{"formula": "Hg2PI2", "sg": "P-1, #2", "xc": "HSE06+D3(BJ)", "remark": "doubtful", "electron effective mass [m_e]": 0.45}